## ZnYGe in P6_3/mmc, No. 194, substitutional copper impurity at the zinc site, 1/12 substitution
DFT-r2SCAN results
density of states within about 0.4 eV of the Fermi energy: 0.220 states/eV per atom